Computed values

* Na₂AgBiS₄ (space group #82): DFT (PBEsol) (remark: doubtful: it relaxed to a cell whose proportions differ from the given one's by over 8%) electron effective mass 0.19 m₀
* W₂O₅ (space group #15), (001) plane strained biaxially by -3%: hybrid DFT (HSE06) (remark: doubtful) calculated band-gap energy 0.44 eV
* Pb2SnSTe2 (space group I4/mmm): hybrid DFT (HSE06) calculated minimum vertical band gap 0.584 eV
* Y2CoIn8 (space group P4/mmm), on the lattice of Sc2CoIn8: DFT (r2SCAN) elastic constant C33 154.6 GPa, elastic constant C44 43.09 GPa, Poisson's ratio from the Hill-averaged bulk and shear moduli 0.287, polycrystalline longitudinal sound velocity 4.340 km s⁻¹, S-wave velocity of the polycrystalline material 2.373 km s⁻¹, Debye characteristic temperature from elastic data 283.1 K